DFT results

1. LiAlGe [P4/nmm]: GGA-PBEsol formation enthalpy -0.24 eV/atom
2. Mg<sub>4</sub>P<sub>2</sub>Te [R-3m]: HSE formation enthalpy -0.69 eV/atom